DFT results

crystal  system  method  remark  result
hydrolytic splitting of the Ge–Ge bond of the Ge model cluster GeH2(GeH3)-GeH3 in water with the help of NH3  3 additional explicit water molecules, 1 M etchant, direct pathway without adduct formation  ωB97M-V/SMD//B3LYP-D4  this method missed its lab check; ωB97M-V's barriers for Ge and SiGe are far above those from measured etch rates  Gibbs energy of activation at 25 °C taken as the largest increase from the reactants or any preceding minimum 145.1 kJ mol⁻¹; decadic logarithm of the Eyring–Polanyi rate per bond in s⁻¹ at 25 °C with etchant at 1 mol dm⁻³ -12.6; per-bond log_10(k_TST/L mol⁻¹ s⁻¹) at 25 °C in the dilute limit -12.6
H2O2 adsorbed on hydroxylated monoclinic ZrO2(-111), with 4.5 bridging OH per nm²  coverage 0.75 per nm², reacted: split into O2H (on Zr) and H (on O), 1 O-H bond opened  rev-vdW-DF2//r2SCAN+rVV10  not checked against measurements; other products may be lower  energy change on reactive adsorption of the gas-phase molecule (negative if exothermic) -1.44 eV
gallium arsenide  O_As, q = -1, O relaxed off-site, no electron–phonon scattering, defect density 1e20 cm⁻³  HSE06 (partly with r2SCAN force constants) + T-matrix and Boltzmann transport  the same calculation in r2SCAN missed its lab check on dopants that give free carriers; the defect's scattering is probably a little low; from a small supercell, whose images affect the defect strongly  κph at T = 200 K 19.3 W m⁻¹ K⁻¹; κph at T = 400 K 13.0 W m⁻¹ K⁻¹; κph at T = 600 K 10.0 W m⁻¹ K⁻¹
gas-phase ion-pair formation e⁻ + AcOEt → OEt⁻ + CH3CO⁺ + e⁻  parent molecule: ethyl acetate  B2GP-PLYP-D3(BJ)//ωB97X-D3(BJ)  not checked against measurements  thermochemical threshold at 0 K 9.47 eV
pristine (0001) face of the α polymorph of Al2O3  ordered monolayer of the thiol C11H22S (R-SH → RS* + H*, R = undec-10-enyl, H* on a surface anion), 3.41 × 10¹⁴ molecules/cm², 2 per cell  r2SCAN+rVV10 on rev-vdW-DF2 geometries  this kind of calculation missed its lab check; such changes were mostly too negative  coating-induced vacuum level shift without band bending 1.44 eV
nitrogen on the oxygen site near the interface of a-Al2O3 on a-InGaZn4O7  6.4 angstroms inside the InGaZn4O7 (amorphous) from interface 1  HSE06  one site in one model; the glass itself may hold the carrier; includes a wider rearrangement of the stack; this method missed its lab check  ε(+2/+1) − E_VBM, a-InGaZn4O7 1.48 eV; ε(+2/-1) − E_VBM, a-InGaZn4O7 1.48 eV; ε(+1/-1) − E_VBM, a-InGaZn4O7 1.49 eV
β-silicon nitride  Ge_Si, 1E20 defects/cm3 of charge -2, Ge shifted off its lattice site (interstitial-like, adjacent vacancy), no phonon scattering by carriers, direction-averaged  HSE06 (partly with r2SCAN force constants) + T-matrix and Boltzmann transport  the same calculation in r2SCAN missed its lab check on dopants that give free carriers; the defect's scattering is probably a little low; may not be converged in the phonon mesh; this method makes the pure crystal's conductivity far too high  κph at T = 200 K 112 W m⁻¹ K⁻¹; κph at T = 400 K 62.6 W m⁻¹ K⁻¹; κph at T = 600 K 45.6 W m⁻¹ K⁻¹
the reaction cyclo[CH2CH2CHCHCH]* → CpH* + H* on Si-terminated C49-TiSi2(021) (axes a < c < b)  -  harmonic transition-state theory on optB88-vdW//rev-vdW-DF2  the same calculation in rev-vdW-DF2 missed its lab check on barriers  log10 of the forward rate coefficient in s⁻¹ at 200 °C 3.5; log10 of the forward rate coefficient in s⁻¹ at 300 °C 5.2; log10 of the forward rate coefficient in s⁻¹ at 400 °C 6.5; log10 kb (s⁻¹ per site, unit coverages) at 300 °C 5.7